Q: What does HSE06 (relaxed in HSE06) give for interstitial H in amorphous In-Mg-Zn oxide (In:Mg:Zn = 3:1:2) (remark: a learned potential made the glass; not checked against measurements; some of its traps are shallow in r2SCAN, and may ionise in a larger cell)?
A: The standard deviation over sites of the energy difference ΔE (hydroxyl adjacent to two trapped electrons minus hydride) at charge -1 is 0.42 eV.